First-principles data

Q: What does DFT (PBEsol) give for AgRhP2O8 [C2/m] (biaxially strained by +2% in the (001) plane)?
A: The density of electronic states g(E) within roughly 0.4 eV on either side of the Fermi level is 0.520 states/eV per atom and the highest spin moment of any atom is 0.023 μ_B.

Q: What does SevenNet-0 (machine-learned potential) give for Al3Fe2Ce [P6/mmm] (remark: not the ground state; without LO-TO splitting)?
A: The highest phonon wavenumber at q = 0 (without LO–TO splitting) is 480 cm-1.

Task: estimate the Stillinger-Weber (force field) result for Cd6HgS7 [R3m].
Answer: compression modulus 62 GPa

Q: What does MACE-MPA-0 (machine-learned potential) give for Ag2V3TiZr6 [I4mm]?
A: The V/N is 19 Å³/atom.

Q: What does DFT (PBEsol) give for Rb2GeBr2I2 [I4/mmm] (biaxially strained by +1% in the (001) plane)?
A: The V/N is 39 Å³/atom.

Task: estimate the PET-OMAD-S+D3(BJ) (machine-learned potential) result for TeSe3O8 [Pm] (+2% [010] uniaxial strain, lateral dimensions fixed).
Answer: E_strain 2.221 meV per atom and uniaxial normal stress (compression negative) 2.495 GPa

Task: estimate the DFT (PBEsol) result for Ga2CS [I-42d].
Answer: enthalpy of formation -0.2 eV per atom

Task: estimate the HSE06+D3(BJ) result for C5H4N2O3Te2 [P-1].
Answer: calculated band-gap energy 2.7 eV

Q: What does hybrid DFT (HSE06) give for In2Al5P5Sb2 [R3m] (-1.5% uniaxial strain along [11-20])?
A: The lattice constant a is 4.091 angstrom, the lattice parameter c is 70.61 angstrom, the ρ is 3.751 g/cc, the ⟨dNN⟩ is 2.455 angstrom, the min. P–1NN distance is 2.353 angstrom and the longest P–neighbour distance in the first coordination sphere is 2.562 angstrom.

Q: What does DFT (PBEsol) give for VTa8 [I4/mmm] (on the lattice of VMo8)?
A: The second-order elastic constant C33 is 454.0 GPa, the second-order elastic constant C44 is 97.44 GPa, the νH is 0.365, the longitudinal wave velocity of the polycrystalline aggregate is 4.987 km s⁻¹, the polycrystalline transverse sound velocity is 2.297 km s⁻¹ and the Debye temperature ΘD from the average sound velocity is 312.1 K.

Q: What does DFT (r2SCAN) give for TiFe2In [P4/mmm] (spins up-down-up-down) (remark: doubtful)?
A: The V/N is 15 Å³/atom.

Q: What does DFT (PBEsol) give for Pt5ScSb [P4/mmm] (external pressure of 4.5 GPa)?
A: The calculated band-gap energy is 0.0 eV.